Calculated properties

DFT-PBEsol run on Mg2CdZn2O5 in R-3m, -0.75% uniaxial strain along [1-100] finished: calculated energy gap = 1.41 eV
DFT-PBEsol run on AgCuGa2Se4 in I-4, at 6 GPa finished: average volume per atom = 21.2 Å³/atom
r²SCAN+rVV10 run on Mo2SSeTe2 in R3m, -1.2% biaxial strain in the (0001) plane finished: min. optical phonon freq. at Γ (imag. as negative) = 25.62 cm⁻¹
N12 run on CuSn4 in Ccce finished: average volume per atom = 23.2 Å³/atom
hybrid DFT (HSE06) run on AuAlI4 in I-4 finished: average volume per atom = 42.1 Å³/atom
r²SCAN+SOC run on TiAgGa in P4/nmm finished: average volume per atom = 16.4 Å³/atom
DFT (r2SCAN) run on Rb2KInI3Br in Pm finished: electron band mass = 0.54 m0
DFT (r2SCAN) run on Cu2HgGeS2Te2 in Fmm2, on the lattice of Cu2HgSnS2Te2 finished: average nearest-neighbor distance ⟨d_NN⟩ = 2.467 angstrom, Ge-site bond length averaged over the 4 nearest neighbours = 2.477 angstrom
DFT (r2SCAN) run on In3GaP3As in Pm, -1.5% biaxial strain in the (001) plane (remark: without LO-TO splitting) finished: highest-frequency Γ mode without LO–TO splitting = 354 cm⁻¹
SevenNet-l3i5 (machine-learned potential) run on CaTi2Ir2 in I4/mmm finished: min. optical phonon freq. at Γ (imag. as negative) = 77.77 cm⁻¹
Stillinger-Weber (force field) run on CdZn2Te3 in C222_1 (remark: without LO-TO splitting) finished: highest-frequency Γ mode without LO–TO splitting = 270 cm⁻¹
hybrid DFT (HSE06) run on K2MnCl4Br2 in I4/mmm, +2.4% biaxial strain in the (001) plane, other dimensions held finished: total magnetic moment per atom = 0.33 Bohr magnetons per atom
DFT-PBEsol run on BaIr in P6_3/mmc finished: calculated energy gap = 0.00 eV
HISS run on TaCoAl5 in P4/mmm (remark: without LO-TO splitting) finished: highest-frequency Γ mode without LO–TO splitting = 413 cm⁻¹
DFT-PBEsol run on Zr2CN in P3m1 finished: ρ_ph(300 K) in the ab plane = 15.53 μΩ·cm, c-axis resistivity due to electron-phonon scattering at room temperature = 21.36 μΩ·cm, electron-phonon coupling constant λ = 0.514, electron mean free path at room temperature = 7.707 nm
DFT (LDA) run on AgBiSTe in R3m finished: E_f = -0.19 eV atom⁻¹
vdW-DF-C09 run on LiIrBi2O6 in R3 finished: average volume per atom = 12.2 Å³/atom
DFT (r2SCAN) run on Sn4Si3Ge in Cm finished: highest phonon frequency at q = 0 for the cell used in the calculation = 432.2 cm⁻¹, SnGe–SnSi mixing energy (P-6m2 endmembers as reference) = 2.398 meV/atom
r²SCAN+rVV10 run on GeClI in Pnma finished: theoretical density = 4.303 g/cm^3, average nearest-neighbor distance ⟨d_NN⟩ = 2.502 angstrom, a-axis lattice constant = 8.574 angstrom, lattice parameter b = 4.091 angstrom, unit cell dimension c = 10.34 angstrom, avg. 1NN shell distance (Ge site) = 2.330 angstrom
r²SCAN+rVV10 run on Sr2LaNi in P4mm finished: average volume per atom = 34.8 Å³/atom
DFT (r2SCAN) run on Mo4Al3 in P6/mmm, on the lattice of Nb4Al3 finished: average nearest-neighbor distance ⟨d_NN⟩ = 2.649 angstrom, avg. 1NN shell distance (Mo site) = 3.037 angstrom
DFT (LDA) run on Nb3Pd in Pm-3n finished: density of states N(E) averaged over approximately E_F ± 0.2 eV = 1.163 states/eV per atom, isotropic shear modulus μ (Hill approximation) = 75.98 GPa, E_Hill = 204.0 GPa, stiffness matrix element C11 = 389.6 GPa, stiffness matrix element C12 = 129.3 GPa, stiffness matrix element C44 = 52.15 GPa
r²SCAN+rVV10 run on LaSi3Ge2 in Imm2 finished: average volume per atom = 19.5 Å³/atom
hybrid DFT (HSE06) run on PdAuZn in Cm, -0.75% biaxial strain in the (001) plane finished: calculated energy gap = 0.00 eV
hybrid DFT (HSE06) run on TiCu4Al in Cmmm finished: min. optical phonon freq. at Γ (imag. as negative) = 44.75 cm⁻¹
DFT (r2SCAN) run on Nb4Ru in R-3m finished: E_f = -0.21 eV atom⁻¹
DFT (r2SCAN) run on Ga7P2As4Sb in R3m (remark: doubtful: the gap is so narrow that the bands may be inverted) finished: directional harmonic mean hole mass ⟨1/m_h*⟩⁻¹ = 0.155 m0
DFT (r2SCAN) run on Sn5PbS2Se2Te2 in Amm2 finished: average volume per atom = 29.0 Å³/atom
hybrid DFT (HSE06) run on Cd2Hg3Se5 in R3m finished: calculated energy gap = 0.35 eV
hybrid DFT (HSE06) run on NbCdGa2 in P4/mmm, on the lattice of HfCdGa2 finished: min. optical phonon freq. at Γ (imag. as negative) = 100.7 cm⁻¹
SevenNet-l3i5 (machine-learned potential) run on SrAuZnSi2 in I-4m2 finished: average volume per atom = 19.6 Å³/atom
AM05 run on Mg8Ir2MnCu in P422 (remark: not the ground state; doubtful: it includes the strain energy of another functional's geometry) finished: Mg4IrCu–Mg4IrMn mixing energy (I422 endmembers as reference) = 0.705 meV/atom